DFT results

TmYCr2O8 (F222) by r2SCAN+U -> d_NN(Cr–O) 1.69 angstrom, d_NN(Tm–O) 2.27 angstrom, d_NN(Y–O) 2.29 angstrom
Sr2Rh (Fm-3m) by DFT-r2SCAN -> Rh 4d orbital occupancy per atom 9.2, occupied Rh 4d band centre relative to E_F -1.37 eV
RbBiGeS4 (P21/c) by r2SCAN+rVV10 -> Bader volume averaged over Rb sites 28.4 Å^3, Bader volume averaged over Bi sites 22.0 Å^3, Bader volume averaged over Ge sites 12.3 Å^3, Bader volume averaged over S sites 31.4 Å^3
ScZr2Sb (Cmcm) by DFT-r2SCAN -> (ρλ)_max (worst transport axis) 28.7 ×10⁻¹⁶ Ω m²
Pt(NH3)4Cl2·4NH3 (P21/c) by r2SCAN shifted to the HSE06 gap with spin–orbit coupling -> static index of refraction (electronic only) 1.60, optical dielectric constant 2.56, refractive index n (λ = 589 nm) 1.62, long-wavelength Δn 0.005, Δn(589 nm) 0.004, Abbe number 48
Ti2VPdN (P4/mmm) by DFT-r2SCAN -> ε_2 at 0.5 eV excluding the intraband (Drude) term 34, ε_2 at 0.75 eV excluding the intraband (Drude) term 31, ε_2 at 1 eV excluding the intraband (Drude) term 28, ε_2 at 1.25 eV excluding the intraband (Drude) term 29, ε_2 at 1.5 eV excluding the intraband (Drude) term 28, ε_2 at 2 eV excluding the intraband (Drude) term 25
Ag2MnAlTe4 (I-4) by r2SCAN+rVV10 -> Ag 4d orbital occupancy per atom 9.9, occupied Ag 4d band centre relative to E_F -3.92 eV, Mn 3d orbital occupancy per atom 5.4, occupied Mn 3d band centre relative to E_F -3.16 eV, Al 3p orbital occupancy per atom 1.8, Te 5s orbital occupancy per atom 1.8
CuMnFeO4 (P4122) by r2SCAN+U -> μ_0M_s 0.32 T